| crystal | case | theory | remark | Cu 2p3/2 binding energy (referenced to the Fermi level, calibrated to one measured line) [eV] | Cu 2p3/2 core-level shift with respect to the substrate line [eV] |
|---|---|---|---|---|---|
| pristine copper (111) substrate | surface Cu atom (bonded to 9 Cu, and to N of the adsorbate; 0.3 Å above the adsorbate-free surface's top heavy atom; one of 3 alike) beside intact adsorbed Mo(NtBu)2(NMe2)2, coverage 0.67 per nm² | PBEsol ΔSCF on r2SCAN+rVV10 geometries | its lab check passed, but had no case like this | 932.69 | -0.12 |